Computed values

1. TlAg₂SbCl₆ (space group R3̄): r²SCAN+rVV10 Tl 6s orbital occupancy per atom 2.0, occupied Tl 6s band center relative to the valence band maximum -3.57 eV, Tl 6p orbital occupancy per atom 0.8, Ag 4d orbital occupancy per atom 9.9, occupied Ag 4d band center relative to the valence band maximum -2.06 eV, Sb 5s orbital occupancy per atom 2.0